At the DFT-PBEsol level, Pb1 S1 Se1 Sn1 (space group R3m, no. 160) shows a formation energy of -0.5 eV per atom. At the LAK level, Si2 Ti1 V1 (space group Cmmm, no. 65) (remark: doubtful: it includes the strain energy of another functional's geometry) shows a formation energy of -0.3 eV per atom. According to DFT-PBE, ordered InAs₀.₅Sb₀.₅ (space group P4̄m2, no. 115) has a formation energy of -0.2 eV per atom. According to DFT-PBE, Hg1 S6 Sn1 Sr4 (space group P3̄m1, no. 164) has a formation energy of -1.5 eV per atom.